Calculated properties

Cd3SSeTe (No. 156) / DFT-PBE (remark: doubtful: it includes the strain energy of another functional's geometry) / formation enthalpy -0.52 eV/atom
ordered Zn0.75Cd0.25S0.75Se0.25 (No. 8) / optB88-vdW / formation enthalpy -0.85 eV/atom
InAlAsN (No. 156) / DFT-PBE (remark: doubtful: it includes the strain energy of another functional's geometry) / formation enthalpy -0.05 eV/atom
Ba4BiSb (No. 107) / DFT (LDA) / formation enthalpy -0.86 eV/atom
Ga2Al4PAs5 (No. 156) / DFT-PBEsol / formation enthalpy -0.41 eV/atom
ordered In0.8Ga0.2Sb0.6P0.4 (No. 44) / rSCAN (remark: doubtful: it includes the strain energy of another functional's geometry) / formation enthalpy -0.26 eV/atom
PbCdTe2 (No. 166) / AM05 (remark: doubtful: it includes the strain energy of another functional's geometry) / formation enthalpy -0.31 eV/atom
Hf3SnS6Se2, sheet / WC (remark: doubtful: it includes the strain energy of another functional's geometry) / formation enthalpy -1.21 eV/atom